DFT results

* Ga₃Pd₄Sr₂Sb (No. 115): DFT-r2SCAN field gradient Vzz (Sr) -1.31 ×10²¹ V/m², field gradient's asymmetry (Sr) 0.66, quadrupole coupling size (Sr) 9.70 MHz, highest NQR line (Sr) 1.56 MHz, field gradient Vzz (Sb) -15.1 ×10²¹ V/m², field gradient's asymmetry (Sb) 0.00
* BiScSe2 (R-3m): r²SCAN+rVV10 field gradient Vzz (Bi) 64.5 ×10²¹ V/m², field gradient's asymmetry (Bi) 0.00, quadrupole coupling size (Bi) 659 MHz, highest NQR line (Bi) 110 MHz, field gradient Vzz (Sc) -1.02 ×10²¹ V/m², field gradient's asymmetry (Sc) 0.00